* ZnTi4PN2 [P-6m2, hexagonal]: r2SCAN mean Bader charge (Ti) 1.53 e, mean Bader charge (Zn) -0.96 e, mean Bader charge (P) -1.36 e, mean Bader charge (N) -1.90 e
* Mn2NaKCl6 [C2/c, monoclinic]: HSE06 calculated band gap 5.56 eV
* Sr3Ge2O7 [I4/mmm, tetragonal]: r2SCAN electron mass (in the ab plane) 0.32 m_e, electron mass (along c) 0.70 m_e
* La3Co4Al2 [C2/m]: r2SCAN mean Bader basin volume (La) 24.3 Å³, mean Bader basin volume (Co) 20.5 Å³, mean Bader basin volume (Al) 14.9 Å³
* Ir2Y2La3 [C2/m, monoclinic]: r2SCAN resistivity times mean free path along worst axis 31.4 ×10⁻¹⁶ Ω m²
* MnZr5Sb3 [P-62m, hexagonal]: r2SCAN volume 21.2 Å³ per atom
* AgMnPuO6 [P-31c]: r2SCAN nearest neighbours (Mn–O) 1.90 Å, nearest neighbours (Pu–O) 2.01 Å, nearest neighbours (Ag–O) 2.36 Å
* PbSe [Pm-3m]: r2SCAN+rVV10 permittivity at 633 nm (ε1) 21, permittivity at 633 nm (ε2) 10